Simulation summary

Ga<sub>7</sub>P<sub>5</sub>Sb<sub>2</sub> [#160]; SevenNet-l3i5 (machine-learned potential) (remark: without LO-TO splitting); highest zone-center phonon frequency: 338 cm⁻¹
MnFe3S4 [P-42m]; PBEsol (remark: without LO-TO splitting); highest zone-center phonon frequency: 452 cm⁻¹
Ti<sub>2</sub>ZrMoSe<sub>8</sub> [#12]; rVV10 (remark: without LO-TO splitting); highest zone-center phonon frequency: 272 cm⁻¹
Mn<sub>3</sub>Fe<sub>2</sub>Ni<sub>2</sub> [#44]; MACE-MPA-0 (machine-learned potential) (remark: without LO-TO splitting); highest zone-center phonon frequency: 207 cm⁻¹
Mn3FePd2Ni6 [Pmm2]; MACE-MPA-0 (machine-learned potential) (remark: without LO-TO splitting); highest zone-center phonon frequency: 250 cm⁻¹
K<sub>4</sub>RuO<sub>4</sub> [#12]; MACE-MPA-0 (machine-learned potential) (remark: without LO-TO splitting); highest zone-center phonon frequency: 614 cm⁻¹
LuSF [#166], [0001], [11-20] shear strain component = +1.12%; PBEsol (remark: without LO-TO splitting); highest zone-center phonon frequency: 461 cm⁻¹
Mn<sub>5</sub>Co<sub>6</sub>Ge [#71]; r²SCAN (remark: without LO-TO splitting); highest zone-center phonon frequency: 313 cm⁻¹
Si<sub>2</sub>CO<sub>6</sub> [#5], (001) biaxial strain, ε<sub>∥</sub> = +1.5%, ε<sub>⊥</sub> = 0; PBEsol (remark: without LO-TO splitting); highest zone-center phonon frequency: 1158 cm⁻¹
montroydite (HgO) [#62], +0.75% [100] uniaxial strain; r2SCAN+D3(BJ) (remark: without LO-TO splitting); highest zone-center phonon frequency: 581 cm⁻¹
Hf2GaN [R-3m]; MACE-MPA-0 (machine-learned potential) (remark: without LO-TO splitting); highest zone-center phonon frequency: 320 cm⁻¹
CHN [#107], pressure: 4 GPa; rVV10 (remark: without LO-TO splitting); highest zone-center phonon frequency: 3095 cm⁻¹
Mn<sub>3</sub>Fe<sub>6</sub>Ni<sub>4</sub>Pd<sub>2</sub> [#2]; PET-OMat-S (machine-learned potential) (remark: without LO-TO splitting); highest zone-center phonon frequency: 267 cm⁻¹
Ti<sub>8</sub>MoWNi<sub>6</sub> [#139]; MACE-MPA-0 (machine-learned potential) (remark: without LO-TO splitting); highest zone-center phonon frequency: 280 cm⁻¹
PuRh<sub>3</sub> [#221], +3.6% biaxial strain parallel to (111); LDA (remark: without LO-TO splitting); highest zone-center phonon frequency: 192 cm⁻¹
KNa<sub>2</sub>VO<sub>4</sub> [#121]; PET-MAD-S 1.6 (machine-learned potential) (remark: without LO-TO splitting); highest zone-center phonon frequency: 820 cm⁻¹